Computed values

Q: What does MACE-MPA-0 (machine-learned potential) give for Ta2WCo [Fm-3m]?
A: The Hill-averaged Poisson ratio is 0.347, the longitudinal wave speed cL in a polycrystal is 4.762 km s⁻¹, the polycrystalline transverse sound velocity is 2.302 km s⁻¹ and the elastic Debye temperature θD is 307.7 K.

Q: What does DFT (PBE) give for CsCl-type LiAg [Pm-3m, cubic]?
A: The Hill-averaged Poisson ratio is 0.349.